Simulation summary

crystal & symmetry & functional & magnetic moment [μB per atom] \\
\hline
orthorhombic Zn₃Sb₂As₂O₆F₆ & Fmm2, No. 42 & r²SCAN+rVV10 & 0.00 \\
Sc2Hf2Zr3NbN8 & Cmmm & LDA & 0.00 \\
trigonal CuAlS₂ & P3m1, No. 156 & r²SCAN+rVV10 & 0.00 \\
triclinic Ag₂₃Hg(CO₄)(AsO₄)₇ & P1, No. 1 & r2SCAN & 0.00 \\
monoclinic Hf₁₀AuC₈S₃ & C2/m, No. 12 & r2SCAN & 0.00 \\
orthorhombic TaReBe & Cmcm, No. 63 & r2SCAN & 0.00 \\
trigonal Li₁₃MgScZr₆N₁₄ & P3, No. 143 & r2SCAN & 0.00 \\
NH4AgMg2F6 & I-42m & HSE06 & 0.00 \\